Calculated properties

## orthorhombic C₄H₆AgN₃ in Pna2₁
r2SCAN+rVV10 results
zz component of the Ag electric-field-gradient tensor in its principal axis system: 23.4 ×10²¹ V/m²
quadrupole asymmetry parameter for silver: 0.81